DFT results

r2SCAN+rVV10 predicts that Tl2CdSnTe4 (space group I-42m) has a bulk modulus of 27 GPa. r²SCAN gives Cu2SiSe3 (space group Cc) a shear modulus of 32 GPa and a Young's modulus of 83 GPa. r²SCAN gives Sr3SnN3 (space group R-3) a net magnetic moment of 0.0 μB per atom. HSE06 with independent particles predicts that Sr3PuN4 (space group Fmm2) has an electronic permittivity by independent particles on HSE06's bands of 6.18 and an absorption coefficient at 248 nm on HSE06's bands of 53.25 per μm. r2SCAN+rVV10 predicts that PbLu2S4 (space group Pnma) has a density-of-states mass of the electrons of 1.42 mₑ, a density-of-states mass of the holes of 2.42 mₑ, an electrons' least distance to the next band, among the states near their edge of 0.00 eV, an electron mass in the lightest direction of 0.75 mₑ, an electron mass in the heaviest direction of 1.74 mₑ and a distance from the electrons' edge to the other spin's of 0.00 eV. r2SCAN+U gives Ba3Mn2TiO9 (space group R-3m) a density of 5.95 g/cm³. r2SCAN+rVV10 gives Mo2TcSe3I (space group P-1) a volume of 22 Å³ per atom. r²SCAN gives a (1 0 0)-oriented surface of ZnBeGe2N4 (space group Pc) a surface energy of 1.9 J/m². r²SCAN gives Te2SeO7 (space group Pmn2_1) a shear modulus of 18 GPa and a Young's modulus of 45 GPa. r2SCAN+rVV10, from the Fermi surface gives SrGa3Ge (space group I4mm) a mean plasma frequency of 5.31 eV. r2SCAN+U+rVV10 gives K2Cu3Ge5O14 (space group P-1) a bulk modulus of 66 GPa. r2SCAN+rVV10 predicts that a (1 1 -1)-oriented surface of AsSe2 (space group P2_1) has a surface energy of 0.2 J/m². r2SCAN+rVV10 predicts that Rb2SeS2 (space group Cmc2_1) has a net magnetic moment of 0.0 μB per atom. r2SCAN+rVV10 predicts that NdPtI (space group P-3m1) (remark: 4f moments left out) has a net magnetic moment of 0.0 μB per atom. r²SCAN gives K2LiGaAs2 (space group Cmce) a net magnetic moment of 0.0 μB per atom. Boltzmann equation in r2SCAN gives Ga2Sn2S5 (space group Pna21) a share of the lattice thermal conductivity that is tunnelling between modes at 300 K by the Boltzmann equation in r2SCAN of 13.87 % and a mean width of the phonons, as a share of their frequency, in r2SCAN at 300 K of 2.2 %.